zincblende aluminium phosphide in F-43m by DFT-PBEsol => shear modulus (Hill average) 45.83 GPa, Young's modulus (Hill average) 117.0 GPa, elastic constant C44 59.72 GPa, highest zone-centre vibration of the computed cell 433.9 cm⁻¹, transverse speed of sound in a polycrystal 4.416 km/s, elastic Debye temperature 535.2 K; vs lab value: Debye temperature 687 K (300 K)
Li3Mo2AlO6 in C2/m by PET-OMat-S (machine-learned potential) => shear modulus (Hill average) 57.89 GPa, Young's modulus (Hill average) 143.8 GPa
Sr2SeS in P4/mmm by DFT-PBE => shear modulus (Hill average) 29.50 GPa, Young's modulus (Hill average) 72.56 GPa, energy of mixing from SrSe and SrS in the Fm-3m structure 14.19 meV/atom, Poisson's ratio (Hill average) 0.230, longitudinal speed of sound in a polycrystal 4.576 km/s, transverse speed of sound in a polycrystal 2.710 km/s
Na4Mg2SeS3 in Fmm2 by MACE-MPA-0 (machine-learned potential) => shear modulus (Hill average) 13.65 GPa, Young's modulus (Hill average) 35.18 GPa, highest zone-centre vibration of the computed cell 298.9 cm⁻¹, energy of mixing from Na2MgSe2 and Na2MgS2 in the P-4m2 structure 1.898 meV/atom, Poisson's ratio (Hill average) 0.288, longitudinal speed of sound in a polycrystal 4.817 km/s
CdMnTe2 in P-3m1 by MACE-MPA-0 (machine-learned potential) => shear modulus (Hill average) 12.01 GPa, Young's modulus (Hill average) 33.26 GPa, elastic constant C11 64.45 GPa, elastic constant C12 40.75 GPa, elastic constant C13 38.57 GPa, elastic constant C33 70.36 GPa
magnesium germanium nitride (MgGeN2) in P3m1 by PET-OMat-S (machine-learned potential) => shear modulus (Hill average) 70.91 GPa, Young's modulus (Hill average) 179.0 GPa, elastic constant C11 227.9 GPa, elastic constant C12 89.88 GPa, elastic constant C13 52.28 GPa, elastic constant C33 283.9 GPa
HfSn3Si2Ge2O16 in Pmm2 by MACE-MPA-0 (machine-learned potential) => shear modulus (Hill average) 113.2 GPa, Young's modulus (Hill average) 287.6 GPa, highest zone-centre vibration of the computed cell 799.6 cm⁻¹, energy of mixing from Sn2SiGeO8 and Hf2SiGeO8 in the Immm structure 1.888 meV/atom, Poisson's ratio (Hill average) 0.270, longitudinal speed of sound in a polycrystal 7.472 km/s
ZnCd3Te4 in P-43m by DFT (LDA) => shear modulus (Hill average) 17.35 GPa, Young's modulus (Hill average) 46.48 GPa, energy of mixing from CdTe and ZnTe in the F-43m structure 6.687 meV/atom, Poisson's ratio (Hill average) 0.340, longitudinal speed of sound in a polycrystal 3.435 km/s, transverse speed of sound in a polycrystal 1.693 km/s